Calculated properties

With rVV10, we obtain for C16H16N2O4 (P-1) a calculated band-gap energy of 3.1 eV.
With EAM (force field), we obtain for AgNiCo2 (P2_1/m) a VRH shear modulus G of 43.14 GPa, an E_VRH of 117.6 GPa, an isotropic Poisson ratio (VRH) of 0.363, a speed of sound (longitudinal, polycrystalline) of 4.681 km s⁻¹, a transverse wave speed cT in a polycrystalline solid of 2.170 km s⁻¹ and a Debye temperature from elastic wave velocities of 310.4 K.
Calculations on HgPb2Se3 (Immm) with r2SCAN yield a volume of 28 Å³/atom.
Calculations on Cd2Hg4S3Se3 (P3m1) (+2.4% biaxial strain in the (0001) plane) with PET-OMat-S (machine-learned potential) yield a volume of 29 Å³/atom.